Computed values

reaction chd* → cyclo[CH2CHCHCHCHCH]* + H* on Ir(111) precovered with 3.1 acac per nm², 1.61 nm² cell, acac: acetylacetonate, chd: 1,3-cyclohexadiene
functional: harmonic transition-state theory on RPBE//rev-vdW-DF2
remark: the layer has a lower arrangement that the search missed; the layer rearranges into a higher form than its reference, and a lower one may exist; the search may have missed a lower arrangement of the layer; may be too fast, as any rise to the separated fragments isn't counted
log10 of the reactive uptake coefficient at 300 °C, excluding site blocking by the layer: -33.3

reaction (CH3)2NNH2* → N(CH3)2* + NH2* on Ru(0001) precovered with 2.5 acac per nm², 1.59 nm² cell, acac: acetylacetonate
functional: harmonic transition-state theory on RPBE//rev-vdW-DF2
remark: any barrier to entering the layer is left out; may be too fast, as any rise to the separated fragments isn't counted
log10 of the reactive uptake coefficient at 300 °C, excluding site blocking by the layer: -10.1

the reaction Rh(EtCp)(cod)* → Rh(cyclo[C(CHCH3)CHCHCHCH])(cod)* + H* on Rh(111) precovered with 7.6 O per nm², 1.57 nm² cell, cod: 1,5-cyclooctadiene
functional: harmonic transition-state theory on r2SCAN+rVV10//rev-vdW-DF2
remark: the same calculation in rev-vdW-DF2 missed its lab check on clean surfaces' barriers; the layer has a lower arrangement that the search missed; the layer rearranges into a higher form than its reference, and a lower one may exist; the search may have missed a lower arrangement of the layer; any barrier to entering the layer is left out; the slab's lower magnetic state isn't used; may be too fast, as any rise to the separated fragments isn't counted
log10 of the reactive uptake coefficient at 300 °C, excluding site blocking by the layer: 0.0